Computed values

1. La<sub>5</sub>AlO<sub>9</sub> in P3m1: GGA-PBE (remark: doubtful) harmonic mean of the directional hole effective masses 8.179 m_e
2. Sr<sub>2</sub>HfPbO<sub>6</sub> in P4/mmm: LDA (remark: doubtful) harmonic mean of the directional hole effective masses 0.567 m_e
3. Li<sub>2</sub>NbBiO<sub>6</sub> in R-3, biaxially strained by +2.25% in the (0001) plane, cell otherwise fixed: SCAN harmonic mean of the directional hole effective masses 2.351 m_e
4. Cd<sub>4</sub>Te<sub>3</sub>Se in P-43m, shear strain of +3.6% between the [001] and [110] directions: GGA-PBEsol harmonic mean of the directional hole effective masses 0.135 m_e, strain energy E<sub>s</sub> 2.665 meV per atom, shearing stress 0.724 GPa